formula; space group; case; functional; remark; total spin magnetic moment of the cell [Bohr magnetons]; max. atomic spin moment m_s [Bohr magnetons]
LiCl; Immm; Se substituting for Cl, under +1.6% of biaxial strain in the (110) plane, 1 in 16; PBE+D3(BJ); -; 1; 0.329
HfSSe; P3̄m1; I dopant on a S site, 1 of 8 replaced; r²SCAN; doubtful: the moment doesn't fit the electron count, so bands are partly filled on this k-mesh; 0.555; 0.103